Within HISS, Sc substituting for Hf in Hf3Zr3CoSb2 (P-62m) (11.1% Sc) is found to have a density of states within about 0.4 eV of the Fermi energy of 0.500 states/eV per atom.
The (11-20) surface of RhCo3Ni2 (P3m1) (3.8 Å film) was studied in HSE, where its computed band gap equals 0.00 eV.
A neutral Ge interstitial in BaMg4Ge2Si (P4/mmm) (32-atom cell, from the pure elements) was studied in AM05 (remark: doubtful: it includes the strain energy of another functional's geometry), where its E_form equals 0.74 eV.
Within r2SCAN+rVV10, a Fe substitutional on Co (6-fold site) in Co2In4Sc3 (P-6, #174) (1 of 6 replaced) is found to have a ΔE_sub of 0.65 eV.
Within HSE, the (0 1 0) face of Cd2HgTe3 (Cc, #9) (6.9 Å thick) is found to have an average nearest-neighbour interatomic distance of 2.784 Å, a distance between the top and bottom atomic planes of the slab of 4.977 Å and a smallest interatomic separation of 2.764 Å.
Within r2SCAN+D3(BJ), BrS11Ta6 (P3, #143) (pair in the far arrangement) is found to have a shortest Br–Br distance of 6.879 Å.
Within rigid-ion Morse (force field), the (10-11) face of zinc metagermanate ilmenite (12.4 Å thick) is found to have a surface formation energy of 1.86 J m-2.
A neutral Hf monovacancy (7-fold site) in Hf5Sb3Zn (P63/mcm, #193) (cell size N_atoms = 36) was studied in r²SCAN, where its density of states within about 0.4 eV of the Fermi energy equals 0.464 states/eV per atom.
Within SG4, the (0 1 0) face of GaRhY (Pnma, #62) (8.5 Å thick) is found to have a WF of 3.66 eV.
MgCuHfO4 (Imma) was studied in SOGGA, where its net magnetization equals 0.14 μ_B/atom.
ordered MnAl1.5Ga1.5 (C222, #21) was studied in optB86b-vdW (remark: doubtful: it includes the strain energy of another functional's geometry), where its mixing enthalpy with respect to I4/mmm MnAl3 and I4/mmm MnGa3 equals -11.56 meV atom⁻¹.
ordered Ta0.5Nb0.5N (P-3m1, #164) was studied in SevenNet-l3i5 (machine-learned potential), where its elastic stiffness c44 equals 162.6 GPa and its Poisson's ratio (Voigt–Reuss–Hill average) equals 0.273.
Within r²SCAN, the (1 0 1) face of B2V3 (P4/mbm, #127) (7.9 Å thick) is found to have a WF of 3.87 eV.
Within GGA-PBEsol, the (10-10) surface of PtPd3Te8 (P-3m1) (3.5 Å film) is found to have a computed minimum direct energy gap of 0.609 eV.
Sn substituting for Ti (next to 3 C) in Ti5Al2C2N (R-3m) (1 in 20) was studied in vdW-DF-cx (remark: doubtful: it includes the strain energy of another functional's geometry), where its ΔE_sub equals 4.21 eV.
Within rigid-ion Morse (force field), Ba2O6SnZr (Fm-3m, #225) is found to have a Voigt–Reuss–Hill shear modulus of 96.30 GPa, a Hill Young's modulus E_H of 242.0 GPa, a Poisson's ratio (Voigt–Reuss–Hill average) of 0.256, a longitudinal wave speed c_L in a polycrystal of 6.625 km s⁻¹, a transverse elastic wave velocity in the polycrystal of 3.792 km s⁻¹ and an elastic Debye temperature θ_D of 515.6 K.